SrPd4F12 in Im-3 | r2SCAN meta-GGA | average Sr Bader charge 1.74 e | average Pd Bader charge 1.49 e | average F Bader charge -0.64 e
Ca3Rh4Al12 in P63/mmc | r2SCAN meta-GGA | average Ca Bader charge 1.30 e | average Rh Bader charge -4.23 e | average Al Bader charge 1.09 e
Y4PSe3 in I4/mmm | r2SCAN meta-GGA | average Y Bader charge 1.73 e | average P Bader charge -2.13 e | average Se Bader charge -1.60 e
MgRh2Zn in P4/mmm | r2SCAN meta-GGA | average Mg Bader charge 1.60 e | average Rh Bader charge -0.97 e | average Zn Bader charge 0.34 e
Ba2ScUO6 in Fm-3m | r²SCAN+U | average Ba Bader charge 1.59 e | average Sc Bader charge 2.10 e | average U Bader charge 2.75 e | average O Bader charge -1.34 e
Nb4FeSi in P4/mcc | r2SCAN meta-GGA | average Nb Bader charge 0.59 e | average Fe Bader charge -1.13 e | average Si Bader charge -1.24 e
2H-LiNbS2 | r2SCAN meta-GGA | average Li Bader charge 0.89 e | average Nb Bader charge 1.51 e | average S Bader charge -1.20 e
Na2BaSi2O6 in P21 | r2SCAN meta-GGA | average Na Bader charge 0.88 e | average Ba Bader charge 1.65 e | average Si Bader charge 3.30 e | average O Bader charge -1.67 e
Mg6PdAu5 in Immm | r2SCAN meta-GGA | average Mg Bader charge 1.61 e | average Pd Bader charge -1.43 e | average Au Bader charge -1.65 e
Ba5Pd2 in C2/c | r2SCAN meta-GGA | average Ba Bader charge 0.74 e | average Pd Bader charge -1.86 e
Ca2CuAu4Si3 in P-4m2 | r2SCAN meta-GGA | average Ca Bader charge 1.46 e | average Cu Bader charge 0.14 e | average Au Bader charge -1.13 e | average Si Bader charge 0.48 e
NbCrMnGa in F-43m | r2SCAN meta-GGA | average Nb Bader charge 0.51 e | average Cr Bader charge 0.22 e | average Mn Bader charge -0.30 e | average Ga Bader charge -0.43 e
Nb14PtSn in Cmmm | r2SCAN meta-GGA | average Nb Bader charge 0.19 e | average Pt Bader charge -1.75 e | average Sn Bader charge -0.85 e
LiCaP3O9 in P-1 | r2SCAN meta-GGA | average Li Bader charge 0.92 e | average Ca Bader charge 1.69 e | average P Bader charge 3.88 e | average O Bader charge -1.58 e
Zr2CoP in Amm2 | r2SCAN meta-GGA | average Zr Bader charge 1.45 e | average Co Bader charge -1.16 e | average P Bader charge -1.73 e
RbH2PO2 in Pnma | r2SCAN meta-GGA | average Rb Bader charge 0.89 e | average H Bader charge -0.60 e | average P Bader charge 3.43 e | average O Bader charge -1.56 e
CaSb3F15 in P212121 | r2SCAN meta-GGA | average Ca Bader charge 1.75 e | average Sb Bader charge 3.04 e | average F Bader charge -0.72 e
RbLuP2O7 in P21/c | r2SCAN meta-GGA | average Rb Bader charge 0.91 e | average Lu Bader charge 2.33 e | average P Bader charge 3.88 e | average O Bader charge -1.57 e
Zn5Al2 in P4/mbm | r2SCAN meta-GGA | average Zn Bader charge -0.37 e | average Al Bader charge 0.91 e
Cr3Si4 in I4/mmm | r2SCAN meta-GGA | average Cr Bader charge 0.33 e | average Si Bader charge -0.25 e
Co2RhTa4Se12 in C2/m | r²SCAN+rVV10 | average Co Bader charge 0.23 e | average Rh Bader charge 0.09 e | average Ta Bader charge 1.74 e | average Se Bader charge -0.63 e
Na2NpGeO6 in P42/m | r²SCAN+U | average Na Bader charge 0.90 e | average Np Bader charge 2.90 e | average Ge Bader charge 2.43 e | average O Bader charge -1.19 e
Sc2AgGa3 in P3m1 | r2SCAN meta-GGA | average Sc Bader charge 1.51 e | average Ag Bader charge -1.08 e | average Ga Bader charge -0.65 e
RbK2Bi in Fm-3m | r²SCAN+rVV10 | average Rb Bader charge 0.68 e | average K Bader charge 0.69 e | average Bi Bader charge -2.06 e
Fe3TiSn2(PO4)6 in R3 | r²SCAN+U | average Fe Bader charge 2.06 e | average Ti Bader charge 2.52 e | average Sn Bader charge 1.79 e | average P Bader charge 3.90 e | average O Bader charge -1.49 e
LiFe2Br8 in P-1 | r²SCAN+U+rVV10 | average Li Bader charge 0.91 e | average Fe Bader charge 1.40 e | average Br Bader charge -0.46 e
Rb3Na2IrO6 in C2/m | r2SCAN meta-GGA | average Rb Bader charge 0.83 e | average Na Bader charge 0.88 e | average Ir Bader charge 2.39 e | average O Bader charge -1.10 e
La2Ni3Si6 in Cmmm | r2SCAN meta-GGA | average La Bader charge 1.46 e | average Ni Bader charge -0.72 e | average Si Bader charge -0.13 e
Hf5N4 in I4/m | r2SCAN meta-GGA | average Hf Bader charge 1.61 e | average N Bader charge -2.01 e
LaY2AlC in P4/mmm | r2SCAN meta-GGA | average La Bader charge 1.31 e | average Y Bader charge 1.56 e | average Al Bader charge -2.17 e | average C Bader charge -2.26 e
MgCu5Ge2 in P4/mmm | r2SCAN meta-GGA | average Mg Bader charge 1.61 e | average Cu Bader charge -0.13 e | average Ge Bader charge -0.49 e
Ba3MgSi2O8 in P-3 | r2SCAN meta-GGA | average Ba Bader charge 1.60 e | average Mg Bader charge 1.78 e | average Si Bader charge 3.29 e | average O Bader charge -1.64 e